Simulation summary

RPBE//rev-vdW-DF2 predicts that the dissociation of adsorbed CH2CHCCH into adsorbed CH2CHCC and H on Mo(321) has an energy barrier for the surface reaction from the adsorbed initial state of 0.95 eV and an ETS relative to the gas-phase reactant of -2.73 eV.
rev-vdW-DF2 gives the dissociation of adsorbed CF3CO into adsorbed CF2CO and F on Ru(0001) (remark: this method missed its lab check) an energy barrier for the surface reaction from the adsorbed initial state of 0.74 eV.
rev-vdW-DF2 gives the reaction cyclo[C(CH3)(O)CHCHCHCH]* → (MeCp)* + O* on Rh(211) (remark: this method missed its lab check) an energy barrier for the surface reaction from the adsorbed initial state of 0.44 eV.
RPBE//rev-vdW-DF2 predicts that the reaction Ir(C2H4)2(Cp)* → Ir(C2H4)2* + (Cp)* on Ir(111) (remark: the path may rise further; only an estimate, as no saddle converged; the reactant is unbound in this method, so this means little) has an energy barrier for the surface reaction from the adsorbed initial state of 0.76 eV.